Computed values

formula & space group & method & remark & m_h* (harmonic average over directions) [m_0] \\
\hline
Mg2PbSnTe4 & Pmm2 & r2SCAN+rVV10 & - & 0.224 \\
Be2Zn3CdSe2S2Te2 & P1 & hybrid DFT (HSE06) & doubtful & 0.503 \\